Crystal  System  Functional  Remark  Result
monoclinic hafnium oxide  Sn_{Hf}–Ti_{Hf} complex, charge 0, atom: Sn with 7 O at 2.02 to 2.44 Å, part of the defect  PBEsol ΔSCF on r²SCAN geometries  such values missed their lab check, which had only other elements  Sn 3d core-level binding energy shift relative to substitutional Sn on the Hf site in charge state 0 -0.01 eV
glassy SnO₂  reaction Sn-O + CH3OH → Sn-OCH3 + H-O of one molecule with one Sn-O bond, at one 2.09 Å bond selected for low product energy, attacked Sn coordinated by 6 O, leaving O by 3 Sn, Sn–O–Sn angles of 106° and 124° to the breaking bond  r²SCAN+rVV10  a learned potential made the glass  computed Eg(Γ) before the molecule arrives 1.21 eV; computed zone-centre energy gap of the cell before the neighbouring molecule reacts 1.15 eV; computed band gap Eg of the simulation cell (Γ point, product) 1.18 eV
a-In-Zn-O (cation ratio In:Zn = 2:1)  mean spectrum of 64 random O atoms, pristine, broadened by 1 eV, energies aligned to the experimental peak of ZnO  r²SCAN with half a core hole  such values missed their lab check; a learned potential made the glass  onset energy of the oxygen K-edge NEXAFS spectrum at the 0.25 Mb level 531.34 eV; centroid energy of the O K-edge absorption spectrum between 528 and 548 eV 538.45 eV; energy position of peak 1 of 2 in the O K-edge X-ray absorption near-edge structure 533.5 eV; O K-edge photoabsorption peak location (no. 2 of 2) 537.2 eV
reaction AlCpCl* → AlCl* + (Cp)* on Al/Cu-terminated η2-CuAl(001) (axes b < c < a)  -  optB88-vdW//rev-vdW-DF2  the same calculation in rev-vdW-DF2 missed its lab check  Ea from the adsorbed reactant 0.28 eV
amorphous In-Ga-Zn oxide (In:Ga:Zn = 5:1:3)  O atom (of a hydroxyl; neighbours Ga at 1.97 Å (which has 4 O), In at 2.16 Å (5 O), Zn at 2.35 Å (5 O); H at 0.994 Å; 0.99 Å from the defect) at interstitial H (charge +1; as a hydroxyl; nearest metals Ga at 2.3 Å, In at 2.5 Å, Ga at 2.8 Å, In at 2.9 Å and Zn at 3.0 Å)  LAK ΔSCF on r²SCAN geometries  a learned potential made the glass; includes a lasting rearrangement of the glass; without the cell's charged background, about 0.2 eV higher per unit of positive charge  O 1s BE shift vs. mean O BE of the defect-free film 1.87 eV
LaCl₃(101̄0) surface  reaction La* + 3 Cl* + 2 SMe2(g) → La vacancy + LaCl3(SMe2)2(g) at a top La atom (originally bonded to 8 Cl), in-plane supercell area: 1.96 nm2  RPBE//r²SCAN+rVV10  not checked against measurements  ΔE_rxn per atom removed (overall reaction) 0.98 eV
amorphous In-Ga-Zn-O (In:Ga:Zn = 3:2:1)  O atom (bonded to 2 In, 1 Ga and 1 Zn; 3.02 Å from the defect) at interstitial H (charge -1; as H on metal; nearest metals In at 1.9 Å, In at 2.2 Å, In at 2.7 Å, In at 2.8 Å and Ga at 2.9 Å)  r²SCAN  such values missed their lab check; a learned potential made the glass; usually not the lowest form at this charge  ¹⁷O quadrupole coupling constant (C_Q) 3.77 MHz; asymmetry parameter of the nuclear quadrupole interaction 0.34
reaction Rh(EtCp)(chd)* → Rh(cyclo[C(CHCH3)CHCHCHCH])(chd)* + H* on Rh(211) precovered with 1.1 (EtCp) per nm²  1.78 nm² cell, chd: 1,3-cyclohexadiene  rev-vdW-DF2  this method missed its lab check on clean surfaces' barriers; DFT didn't follow the whole path  ETS relative to the gas-phase reactant -2.57 eV